Calculated properties

1. tetragonal Al5RuTi in #123: PBEsol (remark: without LO-TO splitting) highest phonon wavenumber at q = 0 (without LO–TO splitting) 381 cm^-1